trivalent Si center back-bonded to two Si atoms and one O atom near the Si(001)/HfSiO4 interface, 0.6 Å into the Si from interface 2, the lower (001) face of Si against HfSiO4, total charge +1, reaction: Si-H → bare Si + H in a nearby bond / HSE06 + transition-state theory with a kT/h prefactor (remark: one path at one site in one model; the products have a lower arrangement; this method missed its lab check) / log10(k_rev/s⁻¹) with zero-point energy correction at 125 °C: 7.6 / log10(k_rev/s⁻¹) with zero-point energy correction at 400 °C: 10.0
zinc-blende GaP in F-43m, migration of the As_P–Vac_P pair, path: the lowest for long-range travel, charge -1 / PBEsol (remark: a rival form or path lies close; not checked against measurements) / pressure derivative of the migration barrier, dE_m/dP: 6.7 Å³ / strain derivative of the migration barrier for biaxial strain in the (001) plane (tensile positive), minimum over orientations: -133 meV/% / dE_m/dε for in-plane biaxial strain, (001) plane (ε > 0 in tension, max. over orientations): 118 meV/% / min. dE_m/dε over orientations (uniaxial stress ∥ [110], tensile ε > 0): -107 meV/% / upper limit over orientations of the slope of hopping barrier versus tensile strain, uniaxial loading along [110]: 105 meV/%
zinc-blende InP in F-43m, Os on In's site, net spin 0 μB at charge +1 and 1 μB at charge 0 / DD-r²SCAN (remark: such barriers missed their lab check, and real ones can be far lower) / activation barrier for capture of an electron at charge +1, Marcus model: 0.11 eV / classical hole capture barrier at charge 0 from the configuration coordinate diagram: 1.29 eV / Marcus barrier for hole capture in charge state 0: 1.09 eV
ZnTe (F-43m) with a substitutional iodine concentration of 1.1×10²¹ cm⁻³ (6.25% of the tellurium sublattice), ordered neutral dopants, r2SCAN+rVV10 lattice parameters of the pristine host, spin-orbit coupling neglected / LAK on r²SCAN geometries (remark: not checked against measurements) / free-electron count per dopant: 1
Zn/Si co-substituted wurtzite AlN with cation-site fractions of 16.7% Zn and 16.7% Si, (0001)-oriented film at +1% epitaxial strain, biaxial, one Al32Zn8Si8N48 special quasirandom structure, uniform switching through the hexagonal layered (h-BN-type) phase / r²SCAN+rVV10 / mean anion displacement between the two polarization states, relative to the cations: 1.174 Å / path-averaged effective charge of an anion: -3.00 e
hydrogen interstitial (H_i) in amorphous In-W oxide with In:W = 5:1, sample #5, 165 atoms / HSE06 (relaxed in HSE06) (remark: a learned potential made the glass; not checked against measurements; the RPA puts such levels lower in energy) / E_CBM − ε(+1/-1) for the lowest-energy site at each q (hydride only at q = -1): -0.54 eV / (+1/-1) charge transition level below the conduction band minimum, between the most stable site of each charge state: -0.21 eV
elementary step N(CH3)2* → CH3NCH2* + H* at the Al/Ru-terminated (110) surface of RuAl / harmonic transition-state theory on RPBE//rev-vdW-DF2 / log10 k_fwd (s⁻¹) at 200 °C: 10.3 / log10 k_fwd (s⁻¹) at 300 °C: 10.7 / log10 k_fwd (s⁻¹) at 400 °C: 11.0 / common logarithm of the rate constant of the back reaction in s⁻¹ per site, at 300 °C and unit coverages: 4.5
amorphous ternary oxide containing gallium and zinc in a mole ratio of 1 to 5, O atom (bonded to 4 Zn; 2.88 Å from the defect) at interstitial H (charge -1; as H on metal; nearest metals Zn at 1.7 Å, Zn at 1.7 Å, Ga at 2.9 Å, Zn at 3.2 Å and Zn at 3.2 Å) / r2SCAN (remark: such values missed their lab check; a learned potential made the glass; usually not the lowest form at this charge) / ¹⁷O quadrupolar coupling constant C_Q: -2.38 MHz / asymmetry ηQ of the quadrupole coupling tensor: 0.40
N vacancy complexed with H near the interface of coherently strained Al0.25Ga0.75N on GaN(0001), 1.6 Å into the Al0.25Ga0.75N from interface 2, the N face, (000-1), of GaN against Al0.25Ga0.75N / HSE06 (remark: one site in one model; the passivant doesn't stay bonded at the defect; not checked against measurements) / E_bind of H (isolated-atom reference, positive = stable against loss of the atom), same charge +2 with and without the atom: 3.41 eV / energy released on binding a free H atom when EF lies at the top of the GaN valence band: 2.92 eV / H binding energy Eb (free-atom reference, positive if bound, EF at GaN midgap): 2.20 eV
hydrogenated amorphous silicon carbide (SiC:H) with 42% H (modelled as Si40C44H60), reaction Si-C + HBr → Si-Br + H-C of one molecule with one Si-C bond, at one 1.89 Å bond picked for a low product, with the attacked Si bonded to 4 C, and the leaving C to 1 H and 3 Si at angles of 84°, 113° and 116° to the bond / rev-vdW-DF2 on r²SCAN+rVV10 geometries (remark: the same calculation in r2SCAN+rVV10 missed its lab check on reaction energies; the glass is a bond-switching model) / overall reaction energy from the free gas molecule and guest-free glass to the product (negative if downhill): -1.42 eV
amorphous In-Ga-Zn oxide (In:Ga:Zn = 5:1:6), In atom (with a share of the trapped electrons; neighbours O at 2.14, 2.20, 2.24 and 2.36 Å; H at 2.03 Å; nearest metal In at 2.89 Å; 1.85 Å from the defect) at an O vacancy with one H 2.6 Å away (charge -1; as H on metal; the missing O was bonded to 2 In and 2 Zn; the metals nearest to the vacant site are In at 1.6 Å, In at 1.9 Å, Zn at 2.6 Å, Zn at 2.7 Å and Zn at 2.9 Å) / r2SCAN (remark: a learned potential made the glass; it may ionize in a larger cell; metals trap two of the electrons, and in HSE06 such forms are almost never as stable as charge +1) / change in atomic-sphere s occupancy Δns (same atom, with the defect minus without): 0.06
Si vacancy near the 4H-SiC/nitrided SiO2 interface, polar faces, 3.2 Å deep on the 4H-SiC side of interface 1, nitrided SiO2/Si-face 4H-SiC(0001) / HISS (remark: one site in one model; the defect moves or rebonds away from this site; a broken-symmetry spin state; the same calculation in HSE06 missed its lab check) / 0/-2 trap level above the valence band edge of 4H-SiC: 2.39 eV
magnesium cluster containing 4 atoms, supported on cobalt(0001), lowest-lying isomer found, unreacted with the support / r²SCAN+rVV10 (remark: this method missed its lab check; a larger cell may hold a lower, longer shape; the program warned about an electronic state) / ΔE for detaching one adatom to infinite separation on the surface: -0.12 eV
adlayer of Me-amd on Al/Cu-terminated θ-CuAl2(101), 1.88 nm² cell, Me-amd: N,N'-dimethylacetamidinate / rev-vdW-DF2 (remark: not checked against measurements) / mean formation energy per adsorbate at 0.5 per nm², referenced to CH4(g), NH3(g) and H2(g): 2.84 eV / mean formation energy per adsorbate at 1.1 per nm², referenced to CH4(g), NH3(g) and H2(g): 2.85 eV / mean formation energy per adsorbate at 2.1 per nm², referenced to CH4(g), NH3(g) and H2(g): 2.90 eV / mean formation energy per adsorbate at 2.7 per nm², referenced to CH4(g), NH3(g) and H2(g): 3.03 eV / mean formation energy per adsorbate at 3.2 per nm², referenced to CH4(g), NH3(g) and H2(g): 3.11 eV
a single Rh adatom at a B step (with a triangular microfacet) of Au(111) / transition-state theory on PBEsol with r²SCAN+rVV10's prefactor (remark: the same calculation in r2SCAN+rVV10 missed its lab check on barriers; the adatom is metastable, as it's lower once it enters or rearranges the surface; functionals disagree on its spin; the prefactor is assumed, and may be tenfold off; only a scale, as the barrier is under 3 kT) / per-path rate constant for interlayer exchange down the step at 400 °C: 1.1e+11 s⁻¹
polar orthorhombic (Pca21) HfO2 with Sc on 6.25% of the cation sites and P on 6.25% of the cation sites, fully relaxed Hf28Sc2P2O64 supercell, one special quasi-random structure / PBEsol (remark: not checked against measurements; uncertain, as one strain is very soft) / bulk modulus K (VRH): 179 GPa / Hill average of the shear modulus, μH: 79 GPa
a single Ti adatom on Cu(100) under 3% of biaxial compression / transition-state theory on RPBE with r²SCAN+rVV10's prefactor (remark: not checked against measurements) / single-path hopping rate in the most favorable direction at 25 °C: 480000 s⁻¹ / single-path hopping rate in the most favorable direction at 100 °C: 1.1e+07 s⁻¹ / single-path hopping rate in the most favorable direction at 250 °C: 4.2e+08 s⁻¹ / single-path hopping rate in the most favorable direction at 400 °C: 3.1e+09 s⁻¹
cerium-doped α-Ga2O3, R-3c, with Ce substituting for 1.56% of the Ga atoms (6.5×10²⁰ /cm³), periodic dopants in charge state q = 0, undoped lattice parameters from r2SCAN, w/o SOC / r2SCAN (remark: not checked against measurements; dopant states pin the Fermi level, so the carrier count is an estimate) / mean energy of the third-lowest majority-spin Ce f level in the conduction band (above the valence band edge): 5.67 eV / bottom of the third-lowest majority-spin Ce f level in the conduction band (above the valence band edge): 5.61 eV / top of the third-lowest majority-spin Ce f level in the conduction band (above the valence band edge): 5.70 eV / filling of the third-lowest majority-spin Ce f level in the conduction band: 0.0 % / share on Ce of the third-lowest majority-spin Ce f level in the conduction band: 90 %
CH3(ads) on Ru(0001) at a preadsorbed dmpd coverage of 1.3 nm⁻², 1.59 nm² cell, dmpd: 2,4-dimethylpentadienyl / optB88-vdW//rev-vdW-DF2 (remark: the same calculation in rev-vdW-DF2 missed its lab check on clean surfaces) / adsorbate binding energy (negative = attractive): -2.19 eV
diamond cubic Si, complex formed by S on a lattice site and Te on a lattice site, charge +1, spin 1/2, about Cs symmetry, nucleus: Si with 1 S at 2.31 Å and 3 Si at 2.33 to 2.35 Å, with the most spin, mean of 2 alike / r²SCAN on HSE06 geometries (remark: probably depends on the cell's size; sensitive to the k-mesh) / integrated spin magnetization in the atom's Voronoi volume: 0.088 electrons
CdSe in F-43m, (100) surface, Cd atom 1.71 Å beneath the outermost atom of a slab with a stepped cut, thickness 18.4 Å, in-plane cell 6.13 Å × 6.13 Å / r2SCAN (remark: may depend on the slab's thickness) / partial charge from Bader analysis: 0.76 e / shortest cadmium-selenium distance: 2.665 Å
atomic N on the (101) surface of α-cristobalite SiO2 covered with 4.9 NH2 per nm², surface coverage 0.61 /nm² / HSE06-D3//r²SCAN+rVV10 (remark: not checked against measurements; the surface is metastable, as it has a lower form; at best metastable, as a reacted form is lower in r2SCAN+rVV10) / electronic adsorption energy ΔE_ads, exothermic negative: -0.39 eV / binding energy relative to ½ N2 (negative = more stable than ½ N2): 4.52 eV
bixbyite In2O3 in Ia-3, N on O's site next to a vacancy of In, on the In site with 6 O neighbours at a mean 2.19 Å, net spin 1 μB at charge +3 and 0 μB at charge +2 / HSE06 (remark: it has rearranged away from the named sites; one charge is never the lowest (negative U); the same atoms are lower as another defect; such barriers missed their lab check, and real ones can be far lower) / classical thermal barrier for electron capture from the 1D configuration-coordinate model, starting charge state +3: 0.36 eV
bare rutile SnO2(110), ordered monolayer of the carboxylic acid C5H10O2 (R-COOH → RCOO* + H*, R = butyl, H* on a surface anion), 2.33 molecules per nm², 1 per cell / rev-vdW-DF2 (remark: this kind of calculation missed its lab check; sensitive to the slab's thickness) / SAM thickness (uncoated surface's top atom to molecules' top atom, H atoms excluded): 3.0 Å